Calculated properties

* SrPO3F (P21/c): vdW-DF3-opt1 computed lowest direct bandgap 5.530 eV
* Rb4KH5 (R-3m), (11-20) surface, 4.1 Å film: PBEsol computed lowest direct bandgap 2.379 eV
* In$_2$AlAs$_3$ (#186), (10$\bar{1}$0) slab, 3.6 Å thick: PBEsol computed lowest direct bandgap 1.553 eV
* Mo$_2$STe$_3$ (#12), 2D slab, 3-layer slab: HSE06 computed lowest direct bandgap 1.408 eV